According to DFT-r2SCAN, Rb substituting for K in a sheet of KOsOCl4 (1 in 4) (remark: doubtful) has a net spin magnetic moment per cell of 2.673 μ_B. At the HSE12 level, the point defect Zn_Cu^× (4-fold site) in ZnCu5O8 [#216] (simulation box of 28 atoms) shows a net spin magnetic moment per cell of 17 μ_B and a largest on-site spin moment of 1.141 μ_B. According to DFT-HSE06, the point defect V_Sb^× in ordered InP0.75Sb0.25 [#160] (simulation box of 32 atoms) (remark: doubtful) has a net spin magnetic moment per cell of 0.500 μ_B and a largest on-site spin moment of 0.048 μ_B. According to DFT-r2SCAN, P substituting for O (next to 2 Hf, 1 Mg and 1 Zn) in MgZnHfO4 [Imma] (1 in 16) has a net spin magnetic moment per cell of 1 μ_B and a largest on-site spin moment of 0.398 μ_B. At the DFT-r2SCAN level, the point defect Bi_Cd (site 3 of 3) in Cd5MgTe6 [#3] (1 in every 10 substituted) (remark: doubtful) shows a net spin magnetic moment per cell of 0.250 μ_B and a largest on-site spin moment of 0.080 μ_B. According to DFT-r2SCAN, the point defect V_Ta^× in TaTlFr2O4 [#44] (simulation box of 32 atoms) has a net spin magnetic moment per cell of 5 μ_B and a largest on-site spin moment of 1.457 μ_B. At the DFT-HSE06 level, the point defect Mn_Co (site 7 of 7) in Co7Fe5 [#156] (dopant: Mn, 14.3%) shows a net spin magnetic moment per cell of 29.89 μ_B and a largest on-site spin moment of 3.859 μ_B. According to TM, a neutral In vacancy in YInAl2N4 [I-4] (40-atom cell) has a net spin magnetic moment per cell of 3 μ_B and a largest on-site spin moment of 0.395 μ_B. At the DFT-PBEsol level, Sn substituting for P (site 1 of 2) in NaP4N7 [C2/c] (1 in 16) shows a net spin magnetic moment per cell of 1 μ_B and a largest on-site spin moment of 0.375 μ_B. According to DFT (LDA), the point defect P_i^× in Ga3BP4 [#38] (simulation box of 32 atoms) (remark: doubtful) has a net spin magnetic moment per cell of 0.454 μ_B and a largest on-site spin moment of 0.150 μ_B. According to DFT-PBEsol, Te substituting for Al (site 3 of 3) in Al4CO4 [Cmc21] (1 in 24) has a net spin magnetic moment per cell of 1 μ_B and a largest on-site spin moment of 0.168 μ_B. At the DFT (LDA) level, a neutral Br vacancy (site 1 of 2) in Cs2NbSBr5 [I4mm] (36-atom cell) (remark: doubtful: the moment doesn't fit the electron count, so bands are partly filled on this k-mesh) shows a net spin magnetic moment per cell of 0.778 μ_B and a largest on-site spin moment of 0.421 μ_B.